r2SCAN meta-GGA run on Na1 P1 Pd1 S4 (space group I4/mcm, tetragonal), at 300 kelvin finished: median free path (heat carriers) = 7.0 nm, median speed (heat carriers) = 3.0 km/s, median lifetime (heat carriers) = 2.4 ps
r2SCAN meta-GGA run on Cu1 S4 Sc1 Sn1 (space group Imma, orthorhombic), at 300 kelvin finished: median free path (heat carriers) = 120 nm, median speed (heat carriers) = 2.7 km/s, median lifetime (heat carriers) = 32 ps